A surface Al atom (bonded to 3 N; 2.1 Å below the adsorbate-free surface's top heavy atom) beside intact adsorbed GaMe3 on F-covered AlN(0001) (3 F per 4 topmost Al) (surface concentration Γ = 1.00 nm⁻²) was studied in r²SCAN on r²SCAN+rVV10 geometries (remark: the slab has an unscreened polarization field; at best metastable, as a reacted form is lower; a bond of the surface opens), where its Q_Bader of Al (ground state) equals 2.38 e and its final-state Bader charge of Al, including the core-hole charge equals 2.59 e.

The H–H complex (H_i–H_i) in zinc blende aluminium arsenide [F-43m, no. 216] (charge 0, atom: Al with 4 As at 2.45 to 2.49 Å, 2.3 Å from the defect) was studied in r²SCAN, where its QTAIM atomic charge of Al in the ground state equals 1.99 e and its Bader charge difference Δq of Al (defective minus pristine crystal) equals 0.00 e.

Within r²SCAN on r²SCAN+rVV10 geometries, a surface Al atom (bonded to 2 F and 3 O, and to C of the adsorbate; 0.8 Å below the adsorbate-free surface's top heavy atom) beside reacted CH2 (turned into CH2F (with F from the slab, on Al)) on fluorinated α-Al2O3(0001), with 15.3 bridging F per nm² (coverage 0.73 per nm²) (remark: other products may be lower) is found to have a Q_Bader of Al (ground state) of 2.49 e and a final-state Bader charge of Al, including the core-hole charge of 2.85 e.

The Al–C complex (Al_Si–C_i) in 4H-carborundum (4H polytype, charge +3, on the Si site with 4 C at 1.88 to 1.89 Å, atom: Al with 5 C at 1.87 to 2.13 Å and 2 Si at 2.49 Å, part of the defect) was studied in r²SCAN, where its QTAIM atomic charge of Al in the ground state equals 2.32 e.